According to r²SCAN, S at the Σ13 (320)[001] symmetric tilt grain boundary in fcc Cu (one solute atom per 0.69 nm²) (remark: this method missed its lab check) has a segregation energy from a substitutional site in bulk Cu (negative if bound) (most stable site) of -0.88 eV.